First-principles data

- gaseous Sn(vinyl)3, name: trivinyltin: r2SCAN-D4//ωB97X-D3(BJ) (remark: not checked against measurements) vertical ionization energy 7.12 eV, adiabatic ionization energy 6.27 eV, vertical electron affinity 1.27 eV, adiabatic electron affinity 1.90 eV, anion vertical detachment energy 2.40 eV
- gaseous CoF2Cl, name: chlorodifluorocobalt: r2SCAN-D4//ωB97X-D3(BJ) (remark: not checked against measurements) vertical ionization energy 11.64 eV, vertical electron affinity 3.09 eV, adiabatic electron affinity 3.39 eV
- gaseous AlH(NH2)2, name: diamidohydridoaluminium: ωB97M-V//ωB97X-D3(BJ) vertical ionization energy 9.46 eV
- gaseous CoH(CO)3, name: tricarbonylhydridocobalt: PBE0-D3(BJ)//ωB97X-D3(BJ) (remark: not checked against measurements; the double hybrid and the other functionals disagree) vertical ionization energy 7.63 eV, adiabatic ionization energy 7.47 eV, adiabatic electron affinity 1.76 eV, anion vertical detachment energy 2.49 eV
- gaseous SiH3(OAc), name: (acetato)silane: PBE0-D3(BJ)//ωB97X-D3(BJ) (remark: not checked against measurements) vertical ionization energy 10.51 eV, adiabatic ionization energy (the cation is in loosely held pieces) 9.70 eV
- gaseous TiCl4(AsH3), name: (arsine)tetrachlorotitanium: r2SCAN-D4//ωB97X-D3(BJ) (remark: not checked against measurements) vertical ionization energy 9.65 eV, adiabatic ionization energy 9.14 eV, vertical electron affinity 1.94 eV, adiabatic electron affinity 2.45 eV, anion vertical detachment energy 2.71 eV
- gaseous MoCl5(NCO), name: pentachloro(isocyanato)molybdenum: r2SCAN-D4//ωB97X-D3(BJ) (remark: not checked against measurements) vertical ionization energy 10.25 eV, adiabatic ionization energy (the cation is rearranged) 9.56 eV, vertical electron affinity 4.00 eV, adiabatic electron affinity 4.41 eV, anion vertical detachment energy 4.32 eV
- gaseous SeH(OiPr), name: hydrido(isopropoxo)selenium: PBE0-D3(BJ)//ωB97X-D3(BJ) (remark: not checked against measurements) vertical ionization energy 8.93 eV, adiabatic electron affinity 0.71 eV, anion vertical detachment energy 2.24 eV
- gaseous Y(OH)2, name: dihydroxoyttrium: B2GP-PLYP-D3(BJ)//ωB97X-D3(BJ) (remark: not checked against measurements) vertical ionization energy 5.74 eV, adiabatic ionization energy 5.69 eV, vertical electron affinity 0.67 eV, adiabatic electron affinity 0.73 eV, anion vertical detachment energy 0.73 eV
- gaseous SiMe2, name: dimethylsilicon: PBE0-D3(BJ)//ωB97X-D3(BJ) (remark: not checked against measurements) vertical ionization energy 8.04 eV, adiabatic ionization energy 7.56 eV, vertical electron affinity 0.42 eV, anion vertical detachment energy 0.61 eV
- gaseous TeH(vinyl), name: hydrido(vinyl)tellurium: ωB97M-V//ωB97X-D3(BJ) (remark: not checked against measurements) vertical ionization energy 8.31 eV, adiabatic ionization energy 8.17 eV
- gaseous SiMe2(OEt)2, name: diethoxydimethylsilane: r2SCAN-D4//ωB97X-D3(BJ) (remark: not checked against measurements) vertical ionization energy 9.12 eV, adiabatic ionization energy 8.77 eV
- gaseous InMe(NiPr2), name: (diisopropylamido)(methyl)indium: PBE0-D3(BJ)//ωB97X-D3(BJ) (remark: not checked against measurements) vertical ionization energy 6.70 eV, adiabatic ionization energy 5.49 eV, vertical electron affinity 0.91 eV, adiabatic electron affinity 1.50 eV, anion vertical detachment energy 1.74 eV
- gaseous OsI3, name: osmium triiodide: r2SCAN-D4//ωB97X-D3(BJ) (remark: not checked against measurements) vertical ionization energy 7.99 eV, adiabatic ionization energy 7.75 eV, adiabatic electron affinity 2.94 eV
- gaseous HfMeCl, name: chloro(methyl)hafnium: B2GP-PLYP-D3(BJ)//ωB97X-D3(BJ) (remark: not checked against measurements) vertical ionization energy 7.21 eV, adiabatic ionization energy 6.86 eV, vertical electron affinity 0.70 eV, adiabatic electron affinity 0.84 eV, anion vertical detachment energy 1.04 eV
- gaseous Li(OH), name: hydroxolithium: B2GP-PLYP-D3(BJ)//ωB97X-D3(BJ) (remark: not checked against measurements) vertical ionization energy 9.21 eV, adiabatic ionization energy 8.77 eV, vertical electron affinity 0.17 eV
- gaseous GeBr3, name: tribromogermyl radical: ωB97M-V//ωB97X-D3(BJ) (remark: not checked against measurements) vertical ionization energy 9.11 eV, adiabatic ionization energy 8.13 eV, vertical electron affinity 3.01 eV, adiabatic electron affinity 3.87 eV, anion vertical detachment energy 4.39 eV
- gaseous AlCl2(OH), name: dichloro(hydroxo)aluminium: PBE0-D3(BJ)//ωB97X-D3(BJ) (remark: not checked against measurements) vertical ionization energy 11.48 eV, adiabatic ionization energy 11.01 eV, adiabatic electron affinity 1.01 eV, anion vertical detachment energy 2.30 eV
- gaseous SnCl3(OEt), name: trichloro(ethoxo)tin: B2GP-PLYP-D3(BJ)//ωB97X-D3(BJ) (remark: not checked against measurements) vertical ionization energy 10.76 eV, vertical electron affinity 0.90 eV, adiabatic electron affinity 2.22 eV, anion vertical detachment energy 3.48 eV
- gaseous PtS, name: platinum monosulfide: PBE0-D3(BJ)//ωB97X-D3(BJ) (remark: not checked against measurements) vertical ionization energy 9.21 eV, adiabatic ionization energy 9.21 eV
- gaseous Mo(iPr)Cl5, name: pentachloro(isopropyl)molybdenum: r2SCAN-D4//ωB97X-D3(BJ) (remark: not checked against measurements) vertical ionization energy 8.98 eV, adiabatic ionization energy (the cation is rearranged) 6.76 eV, vertical electron affinity 3.42 eV, adiabatic electron affinity 3.77 eV, anion vertical detachment energy 3.89 eV
- gaseous Hf(OMe)4, name: tetramethoxohafnium: r2SCAN-D4//ωB97X-D3(BJ) (remark: not checked against measurements) vertical ionization energy 8.54 eV, adiabatic ionization energy 8.75 eV
- gaseous MoO(OH), name: hydroxooxomolybdenum: B2GP-PLYP-D3(BJ)//ωB97X-D3(BJ) (remark: not checked against measurements) vertical ionization energy 7.93 eV, adiabatic ionization energy 7.86 eV, vertical electron affinity 0.88 eV, adiabatic electron affinity 0.97 eV, anion vertical detachment energy 0.98 eV
- gaseous SbH2Et, name: ethyldihydridoantimony: PBE0-D3(BJ)//ωB97X-D3(BJ) (remark: not checked against measurements) vertical ionization energy 8.90 eV, adiabatic ionization energy 8.44 eV
- gaseous tBuOH, name: tert-butanol: PBE0-D3(BJ)//ωB97X-D3(BJ) vertical ionization energy 9.99 eV, adiabatic ionization energy 9.45 eV
- gaseous MnOCl2, name: dichlorooxomanganese: PBE0-D3(BJ)//ωB97X-D3(BJ) (remark: not checked against measurements) vertical ionization energy 10.79 eV, adiabatic ionization energy (the cation is rearranged) 10.25 eV, vertical electron affinity 2.81 eV, adiabatic electron affinity 3.41 eV, anion vertical detachment energy 4.24 eV
- gaseous Au(CO), name: carbonylgold: r2SCAN-D4//ωB97X-D3(BJ) (remark: not checked against measurements) vertical ionization energy 8.36 eV, adiabatic ionization energy 7.90 eV, vertical electron affinity 1.45 eV, adiabatic electron affinity 1.50 eV, anion vertical detachment energy 2.38 eV
- gaseous BMe(NEtMe), name: (ethylmethylamido)(methyl)boron: B2GP-PLYP-D3(BJ)//ωB97X-D3(BJ) (remark: not checked against measurements) vertical ionization energy 6.85 eV, adiabatic ionization energy 5.48 eV
- gaseous POF3, name: phosphoryl fluoride: B2GP-PLYP-D3(BJ)//ωB97X-D3(BJ) (remark: not checked against measurements) vertical ionization energy 13.44 eV, adiabatic ionization energy 12.47 eV, adiabatic electron affinity 0.10 eV, anion vertical detachment energy 3.21 eV
- gaseous BOI, name: iodooxoboron: ωB97M-V//ωB97X-D3(BJ) (remark: not checked against measurements) vertical ionization energy 10.97 eV, adiabatic ionization energy 10.93 eV, adiabatic electron affinity 0.69 eV, anion vertical detachment energy 2.31 eV
- gaseous TeH(iPr), name: hydrido(isopropyl)tellurium: CCSD(T)//ωB97X-D3(BJ) (remark: not checked against measurements) vertical ionization energy 8.18 eV, adiabatic ionization energy 8.13 eV, adiabatic electron affinity (the anion is in loosely held pieces) 0.11 eV, anion vertical detachment energy (the anion is in loosely held pieces) 2.15 eV
- gaseous GeCl2I2, name: dichlorodiiodogermane: PBE0-D3(BJ)//ωB97X-D3(BJ) vertical ionization energy 9.59 eV